We ran GGA-PBE on the (001) surface plane of ferrite (Fe) (5.7 Å film) and found that its surface energy per unit area is 2.5 J m-2. Measurements on Fe (Im-3m) find a mean surface energy of 1.95 J/m² (in ultra high vacuum or helium).